Calculated properties

With transition-state theory on optB88-vdW//r²SCAN+rVV10 (no better than guessing on published processes), we obtain for the initial uptake of bis(cyclopentadienyl)dimethylhafnium after the inhibitor acetylacetone (enol) (100 Pa; a layer with a one-molecule gap in each cell wherever it stays) on bare W(110) surface relative to amorphous SiO2 with 4.1 OH nm⁻² (precursor at 10 Pa) (remark: r2SCAN+rVV10 missed its lab check on sticking probabilities; first steps on ideal surfaces, not a film's selectivity; one patch of a glass that a learned potential made; the limits are for a further step that takes 1 s or no time; the slab has a lower form; this approach missed its lab check on selectivity; uptake on W(110) is rough) a lower limit of log10 r_uptake(W(110)) − log10 r_uptake(SiO2) at 250 °C of -11.8, a lower limit of log10 r_uptake(W(110)) − log10 r_uptake(SiO2) at 350 °C of -13.1, an upper limit of the log10 uptake-rate ratio W(110)/SiO2 at 250 °C of 0.0 and an upper limit of the log10 uptake-rate ratio W(110)/SiO2 at 350 °C of -0.3.